Computed values

ordered Hf₀.₅Zr₀.₅O₂ (space group #7), defect pair of a substitutional nitrogen impurity at the oxygen site and a substitutional carbon impurity at the oxygen site, polar orthorhombic phase, Hf and Zr in alternate (001) planes, charge -1, on the O site with 2 Hf at 2.12 to 2.24 Å and 2 Zr at 2.15 to 2.26 Å and the O site with 2 Zr at 2.04 to 2.16 Å and 1 Hf at 2.13 Å, atom: N with 1 C at 1.52 Å, 2 Hf at 2.07 to 2.88 Å and 2 Zr at 2.18 Å, part of the defect / HSE06 ΔSCF on r²SCAN geometries (remark: such values missed their lab check) / core-level N 1s binding-energy shift (relative to N on O's site at charge -1): 1.30 eV
β-trisilicon tetranitride, defect pair of a substitutional germanium impurity at the silicon site and a substitutional carbon impurity at the silicon site, charge 0, atom: N with 1 C at 1.50 Å, 1 Si at 1.76 Å and 1 Ge at 1.84 Å, 1.5 Å from the defect / PBEsol ΔSCF on r²SCAN geometries (remark: such values missed their lab check) / core-level N 1s binding-energy shift (relative to the same site in the perfect crystal): 0.57 eV / core-level N 1s binding-energy shift (relative to the mean over N's sites in the perfect crystal): 0.29 eV
Al₂O₃ on (0001)-oriented Al₀.₂₅Ga₀.₇₅N, N atom (bonded to 2 Al at 1.90 to 1.92 Å and 2 Ga at 1.96 to 1.97 Å; 6.1 Å into the Al0.25Ga0.75N from the interface at the N face (000-1) of Al0.25Ga0.75N) in a stack / HSE06 ΔSCF (remark: atoms' shifts narrowly missed their lab check; one small model of the interface; the glass has partly ordered) / core-level N 1s binding-energy shift (relative to the mean line inside the Al0.25Ga0.75N): 0.00 eV
Cl/Si(100)-(2×1) (1 ML, one Cl per dimer atom), N atom (in C2H6N; bonded to 2 C, and to Si of the surface; N-C 1.48 to 1.49 Å, N-surface Si 1.82 Å) of reacted Sn(NMe2)4 (split into C4H12Cl2N2Sn (with Cl2 from the slab, with no bond to the surface) and 2 × C2H6N (on Si)), 0.85 nm⁻² coverage / HSE06 ΔSCF on r²SCAN+rVV10 geometries (remark: not checked against measurements; other products may be lower) / core-level N 1s binding-energy shift (relative to N bonded to 2 C and Sn in gaseous Sn(NMe2)4): 0.73 eV
hydroxylated α-cristobalite SiO₂(101) (single silanols, 4.9 OH/nm²), N atom (in C4H14N3Zr; bonded to 2 H and Zr; accepting an H bond from O) of the adsorbed product of the step O-Zr(NMe2)3* + NH3 → O-Zr(NH2)(NMe2)2* + HNMe2 (earlier: Zr(NMe2)4 binds at O-H and loses NMe2 as HNMe2), 0.61 nm⁻² coverage / HSE06 ΔSCF on r²SCAN+rVV10 geometries (remark: not checked against measurements; the product may have lower forms) / core-level N 1s binding-energy shift (relative to N bonded to 3 H in gaseous NH3): -2.16 eV
c-diindium trioxide, defect pair of hydrogen at an interstitial site and a substitutional nitrogen impurity at the oxygen site, charge 0, atom: N with 1 H at 1.03 Å, 4 In at 2.16 to 2.49 Å and 1 O at 2.79 Å, part of the defect / HSE06 ΔSCF on r²SCAN geometries (remark: such values missed their lab check) / core-level N 1s binding-energy shift (relative to N on O's site at charge -1): 1.55 eV
0.25 ML O(hcp)/Ru(0001)-(2×2), N atom (bonded to C and N, and to Ru of the surface) of intact adsorbed 1,2,4-triazole, 0.99 nm⁻² coverage / RPBE ΔSCF on r²SCAN+rVV10 geometries (remark: not checked against measurements) / core-level N 1s binding-energy shift (relative to N bonded to C and N in gaseous triazole, after adding the adsorbate-free surface's work function): -0.65 eV
wurtzite gallium mononitride, defect pair of a nitrogen interstitial and hydrogen at an interstitial site, charge 0, atom: N with 1 N at 1.44 Å and 2 Ga at 1.86 Å, bonded to the defect's own N / PBEsol ΔSCF on r²SCAN geometries (remark: such values missed their lab check) / core-level N 1s binding-energy shift (relative to the perfect crystal): -0.07 eV
diamond (carbon), defect pair of hydrogen at an interstitial site and nitrogen on a lattice site, charge 0, atom: N with 1 H at 1.30 Å and 3 C at 1.45 Å, part of the defect / PBEsol ΔSCF on r²SCAN geometries (remark: such values missed their lab check) / core-level N 1s binding-energy shift (relative to N on C's site at charge +1): -3.70 eV
GaN capped with SiO₂ on its polar surfaces, N atom (bonded to 1 H at 1.01 Å and 3 Ga at 1.95 to 1.96 Å; bonded to the added H; 3.5 Å into the GaN from the interface at the N face (000-1) of GaN) at interstitial H (charge +1; 2.5 Å into the GaN from the interface at the N face (000-1) of GaN) in a stack / r²SCAN ΔSCF on HSE06 geometries (remark: atoms' shifts narrowly missed their lab check; one small model of the interface) / core-level N 1s binding-energy shift (relative to the mean line inside the GaN without the defect): 1.31 eV
clean α-Al₂O₃(0001) surface, N atom (bonded to H, C and Si, and to Al of the surface; one of 2 alike) of intact adsorbed SiH2(NHtBu)2, 0.73 nm⁻² coverage / PBEsol ΔSCF on r²SCAN+rVV10 geometries (remark: not checked against measurements; partly dissociated, with a bond stretched by over 18%; a bond of the surface opens) / core-level N 1s binding-energy shift (relative to N bonded to H, C and Si in gaseous SiH2(NHtBu)2): -0.10 eV
bare W(110) surface, N atom (bonded to H and 2 C, and to W of the surface) of intact adsorbed pyrrole, 0.88 nm⁻² coverage / PBEsol ΔSCF on r²SCAN+rVV10 geometries (remark: not checked against measurements) / core-level N 1s binding-energy shift (relative to N bonded to H and 2 C in gaseous pyrrole, after adding the adsorbate-free surface's work function): -1.32 eV
Si3N4 on Si(111), N atom (bonded to 3 Si at 1.75 to 1.81 Å; 1.2 Å into the amorphous Si3N4 from the interface) in a stack / HSE06 ΔSCF (remark: atoms' shifts narrowly missed their lab check; one small model of the interface) / core-level N 1s binding-energy shift (relative to the mean line inside the amorphous Si3N4): -0.34 eV
wurtzite aluminium nitride, defect pair of hydrogen at an interstitial site and a substitutional magnesium impurity at the aluminum site, charge 0, atom: N with 1 H at 1.03 Å, 3 Al at 1.95 to 1.96 Å and 1 Mg at 2.13 Å, 1.0 Å from the defect / HSE06 ΔSCF on r²SCAN geometries (remark: such values missed their lab check) / core-level N 1s binding-energy shift (relative to the perfect crystal): 1.55 eV
Mo(110)-(2×1)-O (θ = 1/2, 3-fold hollow sites), N atom (bonded to 3 H, and to Mo of the surface) of intact adsorbed NH3, 0.89 nm⁻² coverage / r²SCAN ΔSCF on r²SCAN+rVV10 geometries (remark: not checked against measurements) / core-level N 1s binding-energy shift (relative to N bonded to 3 H in gaseous NH3, after adding the adsorbate-free surface's work function): -0.13 eV / initial-state part of the N 1s shift (relative to N bonded to 3 H in gaseous NH3, after adding the adsorbate-free surface's work function): 3.03 eV / final-state (screening) part of the N 1s shift (relative to N bonded to 3 H in gaseous NH3, after adding the adsorbate-free surface's work function): -3.16 eV
Al₂SiO₅ on (0001)-oriented GaN, N atom (bonded to 4 Ga at 1.95 to 1.96 Å; 6.1 Å into the GaN from the interface at the N face (000-1) of GaN) in a stack / r²SCAN ΔSCF on HSE06 geometries (remark: atoms' shifts narrowly missed their lab check; one small model of the interface) / core-level N 1s binding-energy shift (relative to the mean line inside the GaN): 0.00 eV
hydroxylated (-111) surface of monoclinic HfO₂ with 2.3 terminal and 2.3 bridging OH groups per nm², N atom (in C6H6N; bonded to H and C, and to Hf of the surface; accepting an H bond from O) of the adsorbed product of the step OH* + aniline → NHPh* + H2O, 0.76 nm⁻² coverage / PBEsol ΔSCF on r²SCAN+rVV10 geometries (remark: not checked against measurements; the product may have lower forms) / core-level N 1s binding-energy shift (relative to N bonded to 2 H and C in gaseous aniline): -2.71 eV
monoclinic HfO2(010) between TiN(001) electrodes with 3.7 more O per nm², N atom (bonded to 4 Ti at 1.94 to 2.32 Å and 1 La at 2.34 Å; bonded to the added La; in the electrode's outer plane) at La on Ti's site (0.5 Å outside the electrode's outer plane) in a stack / r²SCAN ΔSCF (remark: atoms' shifts narrowly missed their lab check; one small model of the interface) / core-level N 1s binding-energy shift (relative to the same atom without the defect): -0.53 eV
TiN(001)/m-ZrO₂(010)/TiN(001) (+5.5 O/nm²), N atom (bonded to 5 Ti at 2.01 to 2.40 Å and 1 La at 3.01 Å; bonded to the added La; in the electrode's outer plane) at La on Zr's site (2.8 Å into the monoclinic ZrO2(010) from the electrode's outer plane) in a stack / LAK ΔSCF on r²SCAN geometries (remark: atoms' shifts narrowly missed their lab check; one small model of the interface; includes a wider rearrangement of the stack) / core-level N 1s binding-energy shift (relative to the same atom without the defect): 0.01 eV
OH-terminated amorphous InGaZnO₄ (6.9 OH nm⁻²), N atom (bonded to 2 C and Si) of intact adsorbed SiH(NMe2)3, 0.86 nm⁻² coverage / PBEsol ΔSCF on r²SCAN+rVV10 geometries (remark: not checked against measurements; one small patch, and a learned potential made the glass; the surface is metastable, as it has a lower form; at best metastable, as a reacted form is lower) / core-level N 1s binding-energy shift (relative to N bonded to 2 C and Si in gaseous SiH(NMe2)3): -1.07 eV
uncovered (111) face of CoSi₂ with a terminal silicon–cobalt–silicon trilayer, N atom (bonded to 2 C and Si, and to Si of the surface; one of 2 alike) of intact adsorbed SiMe2(NMe2)2, 0.91 nm⁻² coverage / PBEsol ΔSCF on r²SCAN+rVV10 geometries (remark: not checked against measurements) / core-level N 1s binding-energy shift (relative to N bonded to 2 C and Si in gaseous SiMe2(NMe2)2, after adding the adsorbate-free surface's work function): 1.58 eV
bare Rh(111) surface, N atom (bonded to 3 Rh of the surface) of adsorbed atomic N, 1.01 nm⁻² coverage / r²SCAN ΔSCF on r²SCAN+rVV10 geometries (remark: not checked against measurements) / core-level N 1s binding-energy shift (relative to N bonded to 3 H in gaseous NH3, after adding the adsorbate-free surface's work function): -3.03 eV / initial-state part of the N 1s shift (relative to N bonded to 3 H in gaseous NH3, after adding the adsorbate-free surface's work function): 2.93 eV / final-state (screening) part of the N 1s shift (relative to N bonded to 3 H in gaseous NH3, after adding the adsorbate-free surface's work function): -5.96 eV
Al₀.₂₅Ga₀.₇₅N capped with Si₃N₄ on its polar surfaces, N atom (bonded to 3 Si at 1.71 to 1.83 Å; 6.3 Å from the defect's centre; 5.7 Å into the amorphous Si3N4 from the interface at the metal face (0001) of Al0.25Ga0.75N) at interstitial H (charge +1; 1.5 Å into the amorphous Si3N4 from the interface at the metal face (0001) of Al0.25Ga0.75N) in a stack / PBEsol ΔSCF on HSE06 geometries (remark: atoms' shifts narrowly missed their lab check; one small model of the interface) / core-level N 1s binding-energy shift (relative to the same atom without the defect): 0.20 eV / initial-state part of the N 1s shift (relative to the same atom without the defect): 0.21 eV / final-state (screening) part of the N 1s shift (relative to the same atom without the defect): -0.01 eV
h-boron nitride (space group #194), defect pair of a boron vacancy and a substitutional oxygen impurity at the nitrogen site, at the measured lattice, charge -2, atom: N with 3 B at 1.43 to 1.65 Å, 1.8 Å from the defect / r²SCAN ΔSCF (remark: such values missed their lab check) / core-level N 1s binding-energy shift (relative to the perfect crystal): -3.14 eV / initial-state part of the N 1s shift (relative to the perfect crystal): -2.98 eV / final-state (screening) part of the N 1s shift (relative to the perfect crystal): -0.16 eV